Within r²SCAN, a neutral missing Al atom (next to 6 Al, 3 Co and 3 Cu) in rhombohedral CoCu₂Al₄ (R-3m) (pure-element reservoirs, 28-atom supercell) (remark: doubtful) is found to have a defect formation enthalpy ΔH_f of 1.69 eV. the orthorhombic YAsSe (0 1 0) surface (Pnma) (3.9 Å thick layer) was studied in r²SCAN, where its specific surface energy equals 0.57 J m⁻². Within r²SCAN, a neutral missing Te atom (6-fold site) in a sheet of ScTe₃ (supercell of 32 atoms) is found to have a vertical distance between the top and bottom atoms of 8.808 angstrom, an average outward breathing displacement of the defect's nearest neighbours of -0.017 angstrom and a max. displacement of host atoms of 0.153 angstrom. Within GGA-PBEsol, Mn at the Ni position in C15 CeNi₂ (1 of 16 replaced) is found to have a DOS within ~0.4 eV of E_F of 1.961 states/eV per atom.